Formula	Space group	System	Method	Remark	Result
Ni2Al3 intermetallic	P63/mmc	in the unit cell of Ni2Si3	MS2	-	density of states within about 0.2 eV of the Fermi energy 0.489 states/eV per atom
Zn2TeSe	P-4m2	-	DFT-LDA	-	V/N 24.5 Å³ per atom
SrSnS3	R-3c	-	DFT (PBEsol)	without LO-TO splitting	highest optical phonon frequency at Γ 340 cm⁻¹
GdCuMnGe2	I-4m2	-	DFT (PBEsol)	-	V/N 16.8 Å³ per atom